When hexagonal GaN is calculated with the study of doping limits (r²SCAN, against HSE06's band edges), the n-type dopability limit below the conduction-band minimum (CBM) is -1.20 eV and the p-type dopability limit above the valence band edge is 0.14 eV.
We ran r2SCAN on a (321)-oriented surface of Ba₃Rh₄Sn₄ intermetallic [No. 217] and found that its surface energy γ is 0.87 J/m^2.
When PtGe₂ (platinum germanide) [No. 58] is calculated with r2SCAN, the elastic shear modulus is 59 GPa and the modulus of elasticity is 154 GPa.
We ran r²SCAN+rVV10 on InNb₃O₉ (indium niobium oxide) [No. 11] and found that its density is 5.77 g/cc, its energy above the lowest-energy combination of other phases is 62 meV per atom and its atomisation energy per atom is 6.44 eV per atom.
When Ba7Cu24CoO32 [Fmm2] is calculated with r²SCAN+U, the elastic shear modulus is 38 GPa and the modulus of elasticity is 98 GPa.
We ran G₀W₀@r²SCAN (with r²SCAN's spin-orbit coupling added) on Bi₄Si₃O₁₂ [No. 220] and found that its minimum vertical band gap from one-shot GW with spin-orbit coupling is 5.62 eV and its computed offset of the smallest direct gap above the band gap in G0W0 with SOC is 0.07 eV.
When the (001) surface of Sr2Co4GaSi3 [P4mm] is calculated with r2SCAN (remark: on the Sr side of (001), next to Sr), the r2SCAN H₂* dissociation barrier is 0.31 eV, the r²SCAN barrier height Eb for dissociative chemisorption of gaseous H₂ is 0.2 eV and the energy of the H₂ dissociation transition state with the r2SCAN functional is 0.20 eV.
We ran r2SCAN on Mg₂HgS₃ (magnesium mercury sulfide) [No. 43] and found that its magnetic moment per atom is 0.00 μB per atom.
We ran the study of a defect (r²SCAN, against HSE06's band edges, with one trapped carrier's self-interaction removed) on Ca on Zr's site in Ruddlesden-Popper Ba2ZrO4 [I4/mmm] and found that its defect formation energy E_f (EF at midgap, most favorable chemical potentials) is -0.23 eV.
We ran r²SCAN+rVV10, averaged at 300 K on Sr3Ga2O6 [I4/mmm] and found that its average hole effective mass is 1.23 m_e.
We ran r²SCAN+D4 on TbBr (terbium bromide) [No. 166] (remark: 4f levels left out) and found that its computed energy gap is 0.65 eV.
We ran r²SCAN+rVV10 on ordered Ba₀.₀₆₂₅Sr₀.₉₃₇₅O [No. 229] and found that its cell volume per atom is 17.2 A^3/atom.
When the (100) surface of Fe6AlGe [P4/mmm] is calculated with r2SCAN, the surface energy γ is 2.22 J/m^2.
As measured, In0.5Ga0.5P (alloy, F-43m) has a band gap of 1.98 eV. When chalcopyrite In₀.₅Ga₀.₅P is calculated with r2SCAN, the computed smallest direct gap is 1.59 eV.
When a (101)-oriented surface of HfAl₂Ge (hafnium aluminum germanide) [No. 139] is calculated with r²SCAN+rVV10, the surface energy γ is 1.56 J/m^2.
We ran r²SCAN+rVV10 on wurtzite-stannite Cu₂HgSiS₄ and found that its mean specific surface energy of the Wulff polyhedron is 0.492 J/m^2 and its formation energy of a 5-nanometer particle is -0.421 eV per atom.